| formula | space group | case | method | remark | luminescence peak if a centre of charge +2 captures an electron radiatively [eV] |
|---|---|---|---|---|---|
| HfZrO₄ | P2₁ | Se_O center, an ordered alloy, on the 2a site with 2 Zr + 1 Hf + 1 O neighbours at a mean 2.21 Å | r2SCAN with HSE06 band edges | such peaks were too low in GaN | 1.18 |